Simulation summary

the strontium magnesium nitride SrMg2N2 [P-3m1, #164] (gap: own, wavelength: 1310, height: 262) was studied in MPB, on r2SCAN, where its minimum waveguide pitch (two guides, λ = 1310 nm) equals 1535 nm.

Within MPB, on r2SCAN+rVV10 with the gap of HSE06, TlIBr2 [R-3m, #166] is found to have a minimum waveguide pitch (two guides, λ = 1310 nm) of 1500 nm.

Within MPB, on r2SCAN with the gap of HSE06, the lithium beryllium arsenide LiBeAs [P4/nmm, #129] is found to have a minimum waveguide pitch (two guides, λ = 1310 nm) of 1058 nm.

CuAlTeS [I212121] was studied in MPB, on r2SCAN with the gap of HSE06, where its minimum waveguide pitch (two guides, λ = 1310 nm) equals 1271 nm.

T2-MgAl2C2 was studied in MPB, on r2SCAN with the gap of HSE06, where its minimum waveguide pitch (two guides, λ = 1310 nm) equals 1231 nm.

berndtite (SnS2) [P-3m1, #164] was studied in MPB, on r2SCAN with the gap of HSE06, where its minimum waveguide pitch (two guides, λ = 1310 nm) equals 1206 nm.

Cu2BeSiTe4 [I-4] was studied in MPB, on r2SCAN with the gap of HSE06, where its minimum waveguide pitch (two guides, λ = 1310 nm) equals 972 nm.

Within MPB, on r2SCAN with the gap of HSE06, Cu2HgSiSeS3 [Cm, #8] is found to have a minimum waveguide pitch (two guides, λ = 1310 nm) of 1149 nm.

Within MPB, on r2SCAN with the gap of HSE06, the scandium indium telluride ScInTe3 [Cmc2_1, #36] is found to have a minimum waveguide pitch (two guides, λ = 1310 nm) of 957 nm.

Within MPB, on r2SCAN with the gap of HSE06, the copper mercury aluminum sulfide CuHg2AlS4 [I-42m, #121] is found to have a minimum waveguide pitch (two guides, λ = 1310 nm) of 1204 nm.